Crystal, Space group, Case, Method, Result
K2NaBi, P63/mmc, "-3% biaxial strain in the (0001) plane, other dimensions held", DFT (PBEsol), strain energy 8.826 meV per atom; ⟨σ_∥⟩ (tension positive) -1.311 GPa
Cd₂PbSeTe₂, Cm, +1.5% uniaxial strain along [010], DFT-LDA, strain energy 0.694 meV per atom; uniaxial stress (tension positive) 0.466 GPa
Mg₄S₃Se₂Zn, R3m, -1% biaxial strain in the (0001) plane, LDA+U, strain energy 1.573 meV per atom; ⟨σ_∥⟩ (tension positive) -1.103 GPa
RbLi2SbBr6, R-3, -0.8% biaxial strain in the (0001) plane, DFT-LDA, strain energy 0.521 meV per atom; ⟨σ_∥⟩ (tension positive) -0.326 GPa
PbSiSn₂, P6̄m2, -2% uniaxial strain along [0001], r²SCAN+SOC, strain energy 3.125 meV per atom; uniaxial stress (tension positive) -1.695 GPa
1T-S₂Ti, P3̄m1, "+2% uniaxial strain along [11-20], other dimensions held", r²SCAN+D3(BJ), strain energy 3.584 meV per atom; uniaxial stress (tension positive) 2.990 GPa
BaCaF₂, R3̄m, +0.8% uniaxial strain along [11-20], CAM-B3LYP, strain energy 0.090 meV per atom; uniaxial stress (tension positive) 0.396 GPa
CaBi2O6, P-31m, +0.5% biaxial strain in the (0001) plane, DFT (r2SCAN), strain energy 0.548 meV per atom; ⟨σ_∥⟩ (tension positive) 1.189 GPa
CMgN₂, P6₃/mmc, +4.5% shear strain between [1-100] and [0001], MACE-MPA-0 (machine-learned potential), strain energy 0.842 meV per atom; τ 0.582 GPa
Fr2CuAgO4, Amm2, +3% uniaxial strain along [100], DFT (r2SCAN), strain energy 8.478 meV per atom; uniaxial stress (tension positive) 3.705 GPa
cassiterite (O₂Sn), -, +3.6% biaxial strain in the (110) plane, DFT (r2SCAN), strain energy 46.97 meV per atom; ⟨σ_∥⟩ (tension positive) 16.34 GPa
rhombohedral CdO₃Sn, -, -2.4% biaxial strain in the (10-10) plane, DFT (r2SCAN), strain energy 10.44 meV per atom; ⟨σ_∥⟩ (tension positive) -5.423 GPa